Calculated properties

| Compound | Space group | Theory | Magnetic moment [μB per atom] |
|---|---|---|---|
| BiThTe2 | P-3m1 | r²SCAN+rVV10 | 0.00 |